{"compound": "Ba2Mo2O4(OH)F7", "space_group": "P1, #1", "method": "r2SCAN meta-GGA", "density ρ [g/cm^3]": 4.50, "E_hull (compound itself excluded from the hull) [meV atom⁻¹]": 14, "cohesive energy [eV atom⁻¹]": 5.14}
{"compound": "CsTbMgTe3", "space_group": "Cmcm, #63", "method": "r2SCAN+rVV10", "DOS effective mass of electrons mde [m0]": 0.75, "hole density-of-states effective mass [m0]": 0.91, "smallest splitting between the lowest and next conduction bands near the conduction band minimum [eV]": 0.20, "electron effective mass in the lightest direction [m0]": 0.24, "m*e along the heaviest axis [m0]": 1.56, "energy separation between the CBM and the opposite-spin conduction band edge [eV]": 0.00}